First-principles data

Formula; Space group; System; Method; Number of unpaired electrons outside 4f shells in charge state +1; Number of unpaired electrons outside 4f shells in charge state 0; Number of unpaired electrons outside 4f shells in charge state -1
SrSnSi3O9; P-6c2; gadolinium substituting for strontium (Gd_Sr); r²SCAN with HSE06 band edges; 0.00; 1; 0.00